First-principles data

formula; symmetry; method; alloy formation enthalpy from the C222 parent compounds HfTi3O8 and HfZr3O8 [meV atom⁻¹]
hafnium zirconium titanium oxide HfZrTi2O8; No. 21; PBEsol; 17.73